compound, case, method, remark, result
clean Ta(110), "ordered monolayer of the phosphonic acid C12H11O3P (R-PO(OH)2 → RPO3H* + ½ H2, R = biphenyl-4-yl), coverage 5.21 molecules nm⁻², 2 per surface cell", BEEF-vdW on rev-vdW-DF2 geometries, "not checked against measurements; a proton has passed between the heads, so the equation gives their average form", "reaction energy per molecule (from the uncoated surface and the gas, negative if favourable) -2.18 eV"
bare Al(111), "ordered monolayer of the phosphonic acid C6H2F5O3P (R-PO(OH)2 → RPO3H* + ½ H2, R = pentafluorophenyl), 2.9 molecules per nm², 1 per cell", BEEF-vdW on rev-vdW-DF2 geometries, not checked against measurements; a thicker slab binds a little more weakly, "reaction energy per molecule (from the uncoated surface and the gas, negative if favourable) -2.52 eV"
adsorbate-free wurtzite-structure ZnO(101̄0), "ordered monolayer of the sulfonic acid C18H38O3S (R-SO3H → RSO3* + H*, R = octadecyl, H* on a surface anion), coverage 3.98 molecules nm⁻², 2 per surface cell", rev-vdW-DF2, not checked against measurements, "reaction energy per molecule (from the uncoated surface and the gas, negative if favourable) -3.99 eV; reaction energy per area (from the uncoated surface and the gas, negative if favourable) -15.9 eV/nm²"
"TiO₂(101) (anatase, clean surface)", "ordered monolayer of the carboxylic acid C7H5F9O2 (R-COOH → RCOO* + H*, R = 1H,1H,2H,2H-perfluorohexyl, H* on a surface anion), coverage 3.45 molecules nm⁻², 2 per surface cell", optB88-vdW on rev-vdW-DF2 geometries, not checked against measurements, "reaction energy per molecule (from the uncoated surface and the gas, negative if favourable) -2.02 eV"
clean β-Ga₂O₃(010), "ordered monolayer of the amine C18H39N (R-NH2 → RNH2*, R = octadecyl), coverage 4.37 molecules nm⁻², 3 per surface cell", optB88-vdW on rev-vdW-DF2 geometries, "not checked against measurements; the uncoated surface has a lower, rebuilt form; includes a rearrangement of the surface", "reaction energy per molecule (from the uncoated surface and the gas, negative if favourable) -3.68 eV"
clean Ir(111), "ordered monolayer of the thiol C11H24OS (R-SH → RS* + ½ H2, R = 11-hydroxyundecyl), coverage 4.49 molecules nm⁻², 2 per surface cell", r2SCAN+rVV10 on rev-vdW-DF2 geometries, not checked against measurements; a thicker slab probably binds a little more strongly, "reaction energy per molecule (from the uncoated surface and the gas, negative if favourable) -2.87 eV"
clean Pt(111), "ordered monolayer of the alcohol C4H10O (R-OH → RO* + ½ H2, R = butyl), coverage 4.28 molecules nm⁻², 2 per surface cell", BEEF-vdW on rev-vdW-DF2 geometries, not checked against measurements, "reaction energy per molecule (from the uncoated surface and the gas, negative if favourable) 0.57 eV; work function of the uncoated surface 5.92 eV"
clean (110) facet of RuAl, "ordered monolayer of the thiol C2H6S (R-SH → RS* + ½ H2, R = ethyl), coverage 5.32 molecules nm⁻², 2 per surface cell", rev-vdW-DF2, not checked against measurements; r2SCAN+rVV10's magnetism here may be an artefact, "reaction energy per molecule (from the uncoated surface and the gas, negative if favourable) -2.12 eV; reaction energy per area (from the uncoated surface and the gas, negative if favourable) -11.3 eV/nm²; work function of the uncoated surface 4.94 eV"